Computed values

trigonal Hf1 S1 Se5 Sn2 (P3m1, no. 156) / r2SCAN+D3(BJ) (remark: doubtful: two programs disagree under rev-vdW-DF2) / hole effective mass (harmonic mean over directions) 0.560 m₀
orthorhombic Lu2 S1 Se2 (Immm, no. 71), +2% uniaxial strain along [001] / PBEsol / hole effective mass (harmonic mean over directions) 0.328 m₀ / strain energy 1.541 meV/atom / uniaxial stress σ (positive in tension) 1.067 GPa
monoclinic As2 C1 K2 (C2/m, no. 12) / HLE17 (remark: doubtful) / hole effective mass (harmonic mean over directions) 1.966 m₀
CsNaTa2O6 (Amm2) / r2SCAN+rVV10 (remark: doubtful) / hole effective mass (harmonic mean over directions) 1.655 m₀
CdSn3S4 (R-3m) / N12 (remark: doubtful: the gap is so narrow that the bands may be inverted) / hole effective mass (harmonic mean over directions) 0.253 m₀
monoclinic In1 N8 Sc1 Y6 (P2/m, no. 10) / r2SCAN / hole effective mass (harmonic mean over directions) 0.492 m₀
orthorhombic Ca2 Mg1 Te3 (Immm, no. 71) / mTASK / hole effective mass (harmonic mean over directions) 0.393 m₀
monoclinic Se3 Sn4 Te1 (Pm, no. 6) / LDA / hole effective mass (harmonic mean over directions) 0.315 m₀